First-principles data

formula & symmetry & method & remark & result \\
\hline
rhombohedral PbB2HfSe6 & R-3, No. 148 & LDA & - & hole mass (harmonic mean over directions) 0.439 m_e \\
trigonal Ba2ZnF6 & P-3m1, No. 164 & GGA-PBEsol & doubtful & hole mass (harmonic mean over directions) 3.084 m_e \\
rhombohedral CsBiSTe & R3m, No. 160 & PBEsol+D3(BJ) & doubtful & hole mass (harmonic mean over directions) 0.661 m_e \\
hexagonal NaICl2 & P63/mmc, No. 194 & GGA-PBEsol & - & hole mass (harmonic mean over directions) 1.238 m_e; elastic constant C11 16.27 GPa; elastic constant C12 7.84 GPa; elastic constant C13 13.89 GPa; elastic constant C33 56.51 GPa \\
monoclinic NaTlCaS2 & C2/m, No. 12 & LDA & - & hole mass (harmonic mean over directions) 0.721 m_e \\
Mg4Zn2S4TeSe & Cm & GGA-PBEsol & - & hole mass (harmonic mean over directions) 0.595 m_e; shear modulus (Hill average) 19.42 GPa; Young's modulus (Hill average) 52.32 GPa; highest zone-centre vibration of the computed cell 349.3 cm⁻¹; energy of mixing from Mg2ZnS2Se and Mg2ZnS2Te in the Cmc21 structure 4.120 meV/atom; Poisson's ratio (Hill average) 0.347 \\
SbAsV2O8 & P2 & LDA & - & hole mass (harmonic mean over directions) 1.325 m_e \\
Zn3S2Te & I-4m2 & LDA & doubtful & hole mass (harmonic mean over directions) 0.249 m_e \\
monoclinic Na2CdSiSeTe3 & Cm, No. 8 & r2SCAN+rVV10+SOC & doubtful & hole mass (harmonic mean over directions) 0.677 m_e \\
monoclinic BiGaO3 & Cm, No. 8 & r2SCAN+D3(BJ)-ATM & - & hole mass (harmonic mean over directions) 0.921 m_e \\
tetragonal Cs2BiOF5 & I4mm, No. 107 & r2SCAN+D3(BJ)-ATM & doubtful & hole mass (harmonic mean over directions) 3.248 m_e \\
ScTlGeBr6 & P312 & MGGAC & - & hole mass (harmonic mean over directions) 1.836 m_e \\
trigonal Li2TiF6 (lithium hexafluorotitanate) & P-31m, No. 162 & WC & - & hole mass (harmonic mean over directions) 2.484 m_e \\
rhombohedral TlPbI3 (thallium lead triiodide) & R-3, No. 148 & r²SCAN & - & hole mass (harmonic mean over directions) 0.543 m_e; shear modulus (Hill average) 2.90 GPa; Young's modulus (Hill average) 8.18 GPa; elastic constant C11 18.40 GPa; elastic constant C12 14.43 GPa \\
hexagonal LiBa2CuAs2 & P-6m2, No. 187 & MVS & - & hole mass (harmonic mean over directions) 0.233 m_e \\
monoclinic MgCdZn2Te2S2 & P2, No. 3 & LMBJ & doubtful & hole mass (harmonic mean over directions) 0.461 m_e \\
monoclinic ZnHg2O3 & Cc, No. 9 & GGA-PBEsol & doubtful & hole mass (harmonic mean over directions) 1.526 m_e \\
rhombohedral LuZnAsO & R-3m, No. 166 & BLYP & - & hole mass (harmonic mean over directions) 0.324 m_e \\
tetragonal Cu2TlAlS4 & I-4, No. 82 & r²SCAN & - & hole mass (harmonic mean over directions) 0.271 m_e; highest zone-centre vibration of the computed cell 416.6 cm⁻¹ \\
orthorhombic Na4Br3Cl & Amm2, No. 38 & r²SCAN & - & hole mass (harmonic mean over directions) 2.182 m_e; highest zone-centre vibration of the computed cell 201.5 cm⁻¹ \\
orthorhombic K2Li4BiSb & Pmm2, No. 25 & GGA-PBEsol & - & hole mass (harmonic mean over directions) 0.251 m_e; shear modulus (Hill average) 11.08 GPa; Young's modulus (Hill average) 27.18 GPa; Poisson's ratio (Hill average) 0.226; longitudinal speed of sound in a polycrystal 3.087 km/s \\
BiAg2GaS4 & I-4 & GGA-PBEsol & - & hole mass (harmonic mean over directions) 0.706 m_e \\
monoclinic Hf2ZrN4 & C2/m, No. 12 & r2SCAN-L & doubtful & hole mass (harmonic mean over directions) 0.690 m_e \\
trigonal HfZr2S5Se & P3m1, No. 156 & rVV10 & - & hole mass (harmonic mean over directions) 0.317 m_e; shear modulus (Hill average) 24.24 GPa; Young's modulus (Hill average) 60.12 GPa; elastic constant C11 129.3 GPa; elastic constant C12 27.11 GPa \\
trigonal HfTi2GeC4 & P3m1, No. 156 & GGA-PBEsol & doubtful & hole mass (harmonic mean over directions) 0.987 m_e \\
tetragonal AgZnAsS4 & I-4, No. 82 & GGA-PBEsol & - & hole mass (harmonic mean over directions) 1.211 m_e; shear modulus (Hill average) 22.86 GPa; Young's modulus (Hill average) 57.36 GPa; elastic constant C11 57.76 GPa; elastic constant C12 29.91 GPa \\
LiInZrSe3 & P21/m & r²SCAN & - & hole mass (harmonic mean over directions) 0.486 m_e \\
La2SeF2Cl2 & R-3m & r2SCAN+D4 & - & hole mass (harmonic mean over directions) 1.001 m_e \\
rhombohedral As2SSe2 & R-3m, No. 166 & rVV10 & doubtful: the gap is so narrow that the bands may be inverted & hole mass (harmonic mean over directions) 0.200 m_e \\
tetragonal BaCaMo2O8 & I-4, No. 82 & TASK & doubtful & hole mass (harmonic mean over directions) 2.364 m_e \\
triclinic ZnIn2SSe3 & P1, No. 1 & GGA-PBEsol & - & hole mass (harmonic mean over directions) 0.271 m_e; shear modulus (Hill average) 18.99 GPa; Young's modulus (Hill average) 48.17 GPa; Poisson's ratio (Hill average) 0.268; longitudinal speed of sound in a polycrystal 3.393 km/s; transverse speed of sound in a polycrystal 1.911 km/s \\
monoclinic In5GaAs2P4 & C2, No. 5 & r²SCAN & - & hole mass (harmonic mean over directions) 0.136 m_e \\